Compound	Symmetry	Case	measured	Theory	Result
Sc$_3$Mn$_2$IrSn$_2$Ge	Pm, #6	-	-	PET-OMat-S (machine-learned potential)	bulk modulus 84 GPa
PtZn3	C2/m	neutral Zn vacancy (site 2 of 3), 32-atom cell	-	HSE06	density of states within about 0.4 eV of the Fermi level 0.257 states/eV per atom
Sr$_3$Pt$_7$Au$_2$	C2/m, #12	neutral antisite platinum on the gold sublattice (Pt$_\text{Au}$), supercell size: 36 atoms	-	r2SCAN+SOC	density of states within about 0.4 eV of the Fermi level 0.515 states/eV per atom
KYRuH$_6$	F-43m, #216	-	-	r2SCAN	lattice constant a 7.286 Å
ScPtPd2	P4/mmm	neutral Pt vacancy, 32-atom cell	-	r2SCAN	mean outward shift of the defect site's first shell of neighbours -0.029 Å; largest shift of a host atom 0.032 Å
ZnTe (1 0 0)	Pmmn, #59	8.6-Å-thick slab	ZnTe (F-43m): surface energy 0.56 J/m² ((110) face, fracture energy, fracture experiments)	r2SCAN	surface energy 0.28 J/m2
Pt2Si3	P63/mmc	-	-	r2SCAN+SOC	density of states within about 0.4 eV of the Fermi level 0.247 states/eV per atom
LaAt$_3$	Cmcm, #63	2D slab, 2-layer slab	-	LDA	electron affinity 4.09 eV